formula & symmetry & system & functional & ionization potential [eV] \\
\hline
trigonal HgCdSTe & P3m1, No. 156 & (11$\bar{2}$0)-oriented surface, 8.9 Å thick & PBEsol & 5.3 \\
tetradymite-type Sb2SeTe2 & R-3m & sheet, 2 layers & HSE03 & 4.9 \\
cubic indium(III) nitride & - & (110)-oriented surface, 10.7 Å thick & RPBE & 5.0 \\
orthorhombic zirconium oxide (ZrO$_2$) & Pca2$_1$, No. 29 & (100)-oriented surface, 5.3 Å thick & PBEsol & 7.4 \\